A surface Mo atom (bonded to 10 Mo, and to Cl of the adsorbate; level with the adsorbate-free surface's top heavy atom; one of 4 alike) beside intact adsorbed HfCp2Cl2 on pristine molybdenum (110) substrate (at a coverage of 0.89/nm²) was studied in r2SCAN+rVV10 (remark: at best metastable, as a reacted form is lower), where its length of the shortest molybdenum–molybdenum bond equals 2.65 Å, its maximum Mo–Mo bond length equals 3.14 Å and its length of the Mo-Cl bond to the adsorbed species equals 2.92 Å.